First-principles data

a single Al adatom at an A step (with a square microfacet) of Cu(111) was studied in RPBE (remark: the same calculation in r2SCAN+rVV10 missed its lab check on metal adatoms), where its energy change on adsorbing a free atom at the step's foot (negative if bound) equals -3.426 eV.
Within r2SCAN-D4/SMD//B3LYP-D4 with no outer waters and a literature proton hydration energy, the aqueous half-reaction [Cu(H2PO4)(H2O)5]⁺ + e⁻ ⇌ [Cu(H2PO4)(H2O)3] + 2 H2O (ligand, in any protonation state: phosphate) (remark: the same calculation in ωB97M-V/SMD missed its lab check; the method's mean absolute error on like measurements is 0.26 V) is found to have a standard half-cell reduction potential versus SHE of 0.10 V.
A Zn atom (bonded to 4 O at 1.88 to 2.13 Å) in low-density amorphous InGaZnO4 (4.75 g/cm³) (no defects, quench #3) was studied in r2SCAN with semicore states (remark: such values missed their lab check; a learned potential made the glass), where its ⁶⁷Zn quadrupole coupling constant (C_Q) equals -33.3 MHz.
a bilayer of WSSe (S-W-Se from the bottom) on MoSSe (S-Mo-Se from the bottom) in AbA CaC stacking (stacking notation starts at the bottom, capitals mark anions, common in-plane lattice imposed on the layers) was studied in optB86b-vdW (remark: not checked against measurements), where its valence-band maximum (VBM) vs. vacuum above the slab equals -4.606 eV and its E_CBM − E_vac (top side) equals -3.513 eV.
Within HISS, Co on Hf's site in monoclinic HfO2 in P21/c (net spin 4 μB at charge +1 and 5 μB at charge 0, in a metastable form at charge +1) (remark: the same atoms are lower as another defect; may be a broken-symmetry spin state; the host itself traps this carrier about as well; this method missed its lab check) is found to have a (+1/0) level relative to the valence band maximum of 0.80 eV and a (+1/0) level's depth below the conduction band minimum of 5.77 eV.
Within HSE06 on r2SCAN geometries, an O atom (bonded to 3 In; 3.26 Å from the defect) at an O vacancy (charge 0; the missing O was bonded to 3 In and 1 Zn; nearest metals In at 1.8 Å, Zn at 1.8 Å, In at 2.2 Å, In at 2.9 Å and Zn at 3.7 Å) in amorphous In-Ga-Zn-O (In:Ga:Zn = 1:1:2) (remark: such values missed their lab check; a learned potential made the glass) is found to have a ¹⁷O NMR quadrupolar coupling parameter C_Q of 2.41 MHz.
Within harmonic transition-state theory on rev-vdW-DF2, the reaction Al(CH3CH(CH2)CH3)3Cl* + ScCp2* → Sc(CH3CH(CH2)CH3)Cp2* + Al(CH3CH(CH2)CH3)2Cl* on Al/Sc-terminated Al3Sc(111) (remark: this method missed its lab check on barriers) is found to have a log10 of the site-normalized forward rate constant in s⁻¹ at unit coverages, 200 °C of -4.2, a log10 of the site-normalized forward rate constant in s⁻¹ at unit coverages, 300 °C of -1.4 and a log10 of the site-normalized forward rate constant in s⁻¹ at unit coverages, 400 °C of 0.5.
Within r2SCAN+rVV10, a C atom (bonded to 2 H, C and Ga, and to Ru of the surface) of intact adsorbed GaEt3 on pristine RuAl (110) facet (θ = 1.00 nm⁻²) (remark: partly dissociated, with a bond stretched by over 18%; at best metastable, as a reacted form is lower) is found to have a minimum bond distance r_min(C–H) of 1.09 Å, a max. C-H bond distance of 1.13 Å, a d_C-C of 1.53 Å, a C-Ga bond distance of 2.02 Å, an adsorbate–surface C–Ru bond length of 2.60 Å and a height along the surface normal, measured from the adsorbate-free slab's topmost heavy atom of 2.7 Å.
Within DFT-HSE06, the O–vacancy pair (O_C–v_C) in diamond (C) (charge -1, spin 3/2, about Cs symmetry, nucleus: O with 2 C at 1.42 Å, part of the defect, 2.05 Å from the atom with the most spin) (remark: the ground state is unsure) is found to have a ¹⁷O A-tensor eigenvalue of smallest magnitude of -46.1 MHz, a ¹⁷O A-tensor eigenvalue of intermediate magnitude of -47.0 MHz, a principal component of A(¹⁷O) with the largest absolute value of -66.4 MHz and an A_iso^core(¹⁷O) of 4.99 MHz.
Within DFT-HSE06, a missing Ge atom (v_Ge) in tetragonal GeO2 (charge 0, spin 1, about Cs symmetry, nucleus: O with 3 Ge at 1.85 to 1.94 Å, 3.7 Å from the atom with the most spin, mean of 2 alike) (remark: a lower, rearranged state exists; the state is in doubt; the ground state is unsure) is found to have a ¹⁷O A-tensor eigenvalue of smallest magnitude of -0.60 MHz, a ¹⁷O A-tensor eigenvalue of intermediate magnitude of -0.65 MHz, a principal component of A(¹⁷O) with the largest absolute value of -4.60 MHz and an A_iso^core(¹⁷O) of 0.87 MHz.
Experimentally, Si (Fd-3m) has a defect level above the valence band of 0.34 eV (for Pd, acceptor, deep level). A Pd substitutional (Pd_Si) in Si (most stable geometry for each charge state) was studied in DFT-HSE06 (remark: the spin is unsure), where its (0/-1) level relative to the valence band maximum equals 0.90 eV, its dε(0/-1)/dP, referenced to the VBM equals 1 meV/GPa and its pressure dependence of the (0/-1) level depth below E_C, d(E_C − E_T)/dP equals -18 meV/GPa.
Within r2SCAN+rVV10//rev-vdW-DF2, Co/Si-terminated CoSi(100) with adsorbed CH3C(O)CHC(CH2)O (remark: the same calculation in rev-vdW-DF2 missed its lab check; the slab's lower magnetic state isn't used) is found to have a formation energy w.r.t. CH4(g) + H2O(g) + H2(g) of 4.46 eV.